{"compound": "Nb3VRh4In2", "space_group": "Amm2", "method": "PET-MAD-S 1.6 (machine-learned potential)", "heat of formation [eV atom⁻¹]": -0.4}
{"compound": "Co6Mg3Al2Si", "space_group": "Immm, #71", "method": "SevenNet-l3i5 (machine-learned potential)", "heat of formation [eV atom⁻¹]": -0.3}
{"compound": "Ca4Ir", "space_group": "I41/amd, #141", "method": "PET-MAD-S 1.6 (machine-learned potential)", "heat of formation [eV atom⁻¹]": -0.3}
{"compound": "UVMoO6", "space_group": "Cm", "method": "GGA-PBEsol", "heat of formation [eV atom⁻¹]": -2.5}
{"compound": "Cr2CoGaO6", "space_group": "R3", "method": "WC", "remark": "doubtful: it includes the strain energy of another functional's geometry", "heat of formation [eV atom⁻¹]": -1.9}
{"compound": "Y3AuZn2Al2Ga", "space_group": "Amm2, #38", "method": "MACE-MPA-0 (machine-learned potential)", "heat of formation [eV atom⁻¹]": -0.6}
{"compound": "MnRuBi3P", "space_group": "Pm, #6", "method": "vdW-DF-cx", "remark": "not the ground state; doubtful: it includes the strain energy of another functional's geometry", "heat of formation [eV atom⁻¹]": 0.2}
{"compound": "Ca2AgN", "space_group": "Cmcm, #63", "method": "SG4", "remark": "doubtful: it includes the strain energy of another functional's geometry", "heat of formation [eV atom⁻¹]": -0.6}
{"compound": "Zn6TeSe5", "space_group": "C2, #5", "method": "r²SCAN", "heat of formation [eV atom⁻¹]": -0.6}
{"compound": "SrIn2SnO6", "space_group": "R-3, #148", "method": "GGA-PBEsol", "heat of formation [eV atom⁻¹]": -1.9}
{"compound": "V2MoSi2", "space_group": "P4/mbm, #127", "method": "DFT-LDA", "remark": "doubtful: it includes the strain energy of another functional's geometry", "heat of formation [eV atom⁻¹]": -0.5}
{"compound": "Co4Zn4Sn2SiGe", "space_group": "Imm2, #44", "method": "r²SCAN", "heat of formation [eV atom⁻¹]": 0.0}